DFT results

RbK2AuO2 (Pnnm); HSE06; computed lowest direct bandgap 3.21 eV; computed band-gap energy (incl. SOC) 3.06 eV; computed min. direct gap (incl. SOC) 3.08 eV
ZnMgCa (Pbcm, No. 57); r²SCAN; intraband plasma frequency 3.68 eV; v_F,rms 5.21 ×10⁵ m/s; electrical resistivity times electron MFP 20.3 ×10⁻¹⁶ Ω m²; plasma frequency along the direction where it is lowest 3.36 eV; largest principal plasma frequency 4.19 eV; ρ_0λ along the best axis 16.7 ×10⁻¹⁶ Ω m²
Cr3RhP4 (Pm); r²SCAN; volume per atom 13.7 Å3/atom
SnCu₅Pt₆ (Cmmm, No. 65); r²SCAN; reflectance (λ = 450 nm) 55 %; reflectance (λ = 550 nm) 55 %; reflectance (λ = 633 nm) 59 %; reflectance (λ = 650 nm) 59 %
AcCoNbO6 (C2); r2SCAN+U; separation of the two highest valence bands in the VBM spin channel 0.08 eV
Rb₃BaBiP₄O₁₄ (P2₁, No. 4); r²SCAN; average Bader charge of Rb 0.90 e; average Bader charge of Ba 1.69 e; average Bader charge of Bi 2.11 e; average Bader charge of P 3.84 e; average Bader charge of O -1.56 e
Ni2HfGa (P63/mmc); r²SCAN; compression modulus 174 GPa
C₁₉H₁₁NO₂RuS (P1̄, No. 2); r2SCAN+rVV10; minimum hydrogen–carbon bond distance d_min 1.08 Å; minimum carbon–oxygen bond distance d_min 1.15 Å; minimum nitrogen–carbon bond distance d_min 1.34 Å; nearest-neighbour C–C distance 1.38 Å; minimum carbon–sulfur bond distance d_min 1.77 Å; minimum ruthenium–carbon bond distance d_min 1.85 Å
Ti₂CoSr₃O₉ (P3̄m1, No. 164); r2SCAN+U; m_e* 3.70 m₀
YCa₂NaCl₈ (P2/m, No. 10); r2SCAN+rVV10; volume per atom 27.0 Å3/atom
ZnNiTb (P6̄2m, No. 189); r²SCAN; spectral position of the reflectivity minimum 540 nm; dip reflectivity R_dip 53 %
Y10In3Bi3 (P-62m); r²SCAN; unsigned quadrupole coupling constant (QCC) of Bi 226 MHz; frequency of the uppermost Bi NQR line 37.4 MHz
Pd₃MgBa₂As₄ (P4̄m2, No. 115); r²SCAN (remark: metallic, and in good metals electrons carry most of the heat); ratio of bulk to shear moduli (K/G) 2.08; speed of sound (longitudinal) 4.24 km s⁻¹; S-wave velocity V_S 2.29 km s⁻¹; average sound velocity 2.56 km s⁻¹; Debye temp. 273 K; minimum lattice thermal conductivity κ_min 0.63 W/(m K)
Ir₂NdB₂ (Fddd, No. 70); r²SCAN; spectral position of the reflectivity minimum 700 nm; dip reflectivity R_dip 35 %
Al₂ZnAu₂La (P3̄m1, No. 164); r²SCAN; absorptive part of the interband relative permittivity at 3 eV 14; absorptive part of the interband relative permittivity at 5 eV 7.5
HfRhZn11 (C2/m); r²SCAN; D(E_F) 0.32 per eV per atom